First-principles data

1. La2NiSi2 (C2/m): r2SCAN bulk modulus B0 72 GPa
2. Mg7Pd (R-3m): r2SCAN bulk modulus B0 50 GPa
3. CoPdRh (Cmcm): r2SCAN bulk modulus B0 207 GPa
4. Ba2O7Si2Zn (C2/c): r2SCAN bulk modulus B0 85 GPa